scalar-relativistic r2SCAN run on an isolated pair of neutral Cr and Hf atoms, lowest electronic state found, positive if the Hf end is positive finished: dipole moment (1.3 Å apart) = -0.02 D, dipole moment (1.4 Å apart) = 0.26 D, dipole moment (1.5 Å apart) = -0.59 D, dipole moment (1.6 Å apart) = -0.54 D, dipole moment (1.8 Å apart) = -0.86 D, dipole moment (2 Å apart) = 0.83 D
ωB97M-V without VV10//ωB97X-D3(BJ) run on gaseous ZnMe(iBu), name: isobutyl(methyl)zinc finished: dipole moment = 0.43 D
scalar-relativistic r2SCAN run on neutral K atom interacting with a neutral Rb atom in vacuum, most stable electronic state found, plus sign indicates excess positive charge on the Rb side finished: dipole moment (3.25 Å apart) = 0.63 D, dipole moment (3.5 Å apart) = 0.65 D
PBE0-D3(BJ) run on gaseous MoHF5 finished: dipole moment = 0.80 D, HOMO energy = -10.34 eV, calculated HOMO-LUMO gap = 5.38 eV, zero-point energy = 54.5 kJ/mol, standard entropy at 298 K = 351 J/(mol K), harmonic wavenumber of the strongest infrared band = 722 cm-1
scalar-relativistic r2SCAN run on neutral Li atom interacting with a neutral Ir atom in vacuum, most stable electronic state found, plus sign indicates excess positive charge on the Ir side finished: dipole moment (0.9 Å apart) = 1.55 D, dipole moment (1 Å apart) = 1.18 D, dipole moment (1.1 Å apart) = 0.78 D, dipole moment (1.2 Å apart) = 0.35 D, dipole moment (1.3 Å apart) = -2.50 D, dipole moment (1.4 Å apart) = -2.57 D
ωB97X-D3(BJ) run on gaseous Hf(OB(OSiH3)2)(CH3)Cp2 finished: dipole moment = 3.62 D
ωB97X-D3(BJ) run on gaseous Ir(C2H4)2Cl finished: dipole moment = 3.87 D
PBE0-D3(BJ) run on gaseous AlHEt2 finished: dipole moment = 0.69 D, HOMO energy = -7.09 eV, calculated HOMO-LUMO gap = 6.18 eV, zero-point energy = 354.6 kJ/mol, standard entropy at 298 K = 377 J/(mol K), harmonic wavenumber of the strongest infrared band = 697 cm-1
PBE0-D3(BJ) run on gaseous SiMe3F finished: dipole moment = 1.84 D, HOMO energy = -8.59 eV, calculated HOMO-LUMO gap = 8.31 eV, zero-point energy = 297.4 kJ/mol, standard entropy at 298 K = 352 J/(mol K), harmonic wavenumber of the strongest infrared band = 867 cm-1
ωB97M-V without VV10//ωB97X-D3(BJ) run on gaseous ZnCl(hfac), name: chloro(hexafluoroacetylacetonato)zinc finished: dipole moment = 2.72 D
scalar-relativistic r2SCAN run on neutral Ar atom interacting with a neutral W atom in vacuum, most stable electronic state found, plus sign indicates excess positive charge on the W side finished: dipole moment (0.7 Å apart) = -1.31 D, dipole moment (0.8 Å apart) = 0.44 D, dipole moment (0.9 Å apart) = 1.37 D, dipole moment (1 Å apart) = -0.69 D, dipole moment (1.1 Å apart) = -0.61 D, dipole moment (1.2 Å apart) = 0.09 D
PBE0-D3(BJ) run on gaseous Rh(MeCp)(cod), cod: 1,5-cyclooctadiene finished: dipole moment = 0.42 D, HOMO energy = -5.41 eV, calculated HOMO-LUMO gap = 5.20 eV, zero-point energy = 774.8 kJ/mol, standard entropy at 298 K = 484 J/(mol K), harmonic wavenumber of the strongest infrared band = 3003 cm-1
ωB97M-V without VV10//ωB97X-D3(BJ) run on gaseous furan finished: dipole moment = 0.64 D, mean static electronic polarizability = 7.20 Å³
ωB97M-V without VV10//ωB97X-D3(BJ) run on gaseous RhCp(C2H4), name: (cyclopentadienyl)(ethylene)rhodium finished: dipole moment = 0.91 D
scalar-relativistic r2SCAN run on an isolated pair of neutral Ga and Rb atoms, lowest electronic state found, positive if the Rb end is positive finished: dipole moment (0.6 Å apart) = 2.61 D, dipole moment (0.7 Å apart) = 3.90 D, dipole moment (0.8 Å apart) = 4.48 D, dipole moment (0.9 Å apart) = 5.03 D, dipole moment (1 Å apart) = 5.50 D, dipole moment (1.1 Å apart) = 5.91 D
PBE0-D3(BJ) run on gaseous Sn(SiH3)4 finished: dipole moment = 0.01 D, HOMO energy = -7.61 eV, calculated HOMO-LUMO gap = 7.06 eV, zero-point energy = 257.7 kJ/mol, standard entropy at 298 K = 470 J/(mol K), harmonic wavenumber of the strongest infrared band = 837 cm-1
scalar-relativistic r2SCAN run on an isolated pair of neutral B and Hg atoms, lowest electronic state found, positive if the Hg end is positive finished: dipole moment (1.8 Å apart) = 1.70 D, dipole moment (2 Å apart) = 1.66 D, dipole moment (2.2 Å apart) = 1.57 D
PBE0-D3(BJ) run on gaseous V(NtBu)F3 finished: dipole moment = 3.99 D, HOMO energy = -8.52 eV, calculated HOMO-LUMO gap = 5.92 eV, zero-point energy = 352.2 kJ/mol, standard entropy at 298 K = 440 J/(mol K), harmonic wavenumber of the strongest infrared band = 780 cm-1
PBE0-D3(BJ) run on gaseous AlMe2(NHtBu) finished: dipole moment = 0.57 D, HOMO energy = -6.59 eV, calculated HOMO-LUMO gap = 6.17 eV, zero-point energy = 550.5 kJ/mol, standard entropy at 298 K = 454 J/(mol K), harmonic wavenumber of the strongest infrared band = 1274 cm-1
ωB97M-V without VV10//ωB97X-D3(BJ) run on gaseous GeF4(PH3), name: tetrafluoro(phosphine)germanium finished: dipole moment = 5.45 D
ωB97M-V without VV10//ωB97X-D3(BJ) run on gaseous GeMe2Br, name: bromodimethylgermanium finished: dipole moment = 2.75 D
scalar-relativistic r2SCAN run on an isolated pair of neutral Co and Br atoms, lowest electronic state found, positive if the Br end is positive finished: dipole moment (0.25 Å apart) = 0.49 D, dipole moment (0.3 Å apart) = 0.58 D, dipole moment (0.35 Å apart) = 1.43 D, dipole moment (0.4 Å apart) = 1.79 D, dipole moment (0.45 Å apart) = 3.99 D, dipole moment (0.5 Å apart) = 5.41 D
PBE0-D3(BJ) run on gaseous Y(NEtMe)3 finished: dipole moment = 3.08 D, HOMO energy = -5.25 eV, calculated HOMO-LUMO gap = 4.15 eV, zero-point energy = 856.8 kJ/mol, standard entropy at 298 K = 599 J/(mol K), harmonic wavenumber of the strongest infrared band = 2935 cm-1
ωB97M-V without VV10//ωB97X-D3(BJ) run on gaseous RhCp2, name: bis(cyclopentadienyl)rhodium finished: dipole moment = 0.00 D
PBE0-D3(BJ) run on gaseous Co(CO)2(NO)(PEt3) finished: dipole moment = 5.00 D, HOMO energy = -6.04 eV, calculated HOMO-LUMO gap = 4.92 eV, zero-point energy = 592.9 kJ/mol, standard entropy at 298 K = 588 J/(mol K), harmonic wavenumber of the strongest infrared band = 1881 cm-1
ωB97X-D3(BJ) run on gaseous RuH(OH)(CO)3 finished: dipole moment = 1.14 D
PBE0-D3(BJ) run on gaseous PCl2(OiPr) finished: dipole moment = 2.45 D, HOMO energy = -7.87 eV, calculated HOMO-LUMO gap = 7.03 eV, zero-point energy = 269.7 kJ/mol, standard entropy at 298 K = 395 J/(mol K), harmonic wavenumber of the strongest infrared band = 1028 cm-1
PBE0-D3(BJ) run on gaseous SiMe3Br finished: dipole moment = 2.41 D, HOMO energy = -7.91 eV, calculated HOMO-LUMO gap = 7.57 eV, zero-point energy = 294.1 kJ/mol, standard entropy at 298 K = 373 J/(mol K), harmonic wavenumber of the strongest infrared band = 865 cm-1
scalar-relativistic r2SCAN run on neutral Co atom interacting with a neutral Se atom in vacuum, most stable electronic state found, plus sign indicates excess positive charge on the Se side finished: dipole moment (1.2 Å apart) = -0.33 D, dipole moment (1.3 Å apart) = -0.67 D, dipole moment (1.4 Å apart) = -1.55 D, dipole moment (1.5 Å apart) = -1.92 D, dipole moment (1.6 Å apart) = -2.29 D, dipole moment (1.8 Å apart) = -3.04 D
ωB97M-V without VV10//ωB97X-D3(BJ) run on gaseous AsH2(iPr), name: isopropylarsine finished: dipole moment = 1.03 D
PBE0-D3(BJ) run on gaseous SnPhCl3 finished: dipole moment = 4.34 D, HOMO energy = -8.09 eV, calculated HOMO-LUMO gap = 6.09 eV, zero-point energy = 247.6 kJ/mol, standard entropy at 298 K = 459 J/(mol K), harmonic wavenumber of the strongest infrared band = 384 cm-1
scalar-relativistic r2SCAN run on neutral Al atom interacting with a neutral Te atom in vacuum, most stable electronic state found, plus sign indicates excess positive charge on the Te side finished: dipole moment (0.2 Å apart) = 3.01 D, dipole moment (0.25 Å apart) = 0.85 D, dipole moment (0.3 Å apart) = -0.25 D, dipole moment (0.35 Å apart) = -0.92 D, dipole moment (0.4 Å apart) = -2.29 D, dipole moment (0.45 Å apart) = -1.49 D